{"compound": "Tl-doped InGaZnO4 (R3m, 25% of Zn sites substituted, 3.1×10²¹ cm⁻³)", "system": "crystal with separate Ga and Zn layers, neutral dopants in a periodic supercell, undoped r2SCAN lattice parameters, without SOC", "method": "r2SCAN", "remark": "not checked against measurements; its carriers are neither clearly free nor bound", "mean energy of the Tl s level in the conduction band (above the valence band edge) [eV]": 2.95, "bottom of the Tl s level in the conduction band (above the valence band edge) [eV]": 2.36, "top of the Tl s level in the conduction band (above the valence band edge) [eV]": 3.20, "filling of the Tl s level in the conduction band [%]": 34, "share on Tl of the Tl s level in the conduction band [%]": 34}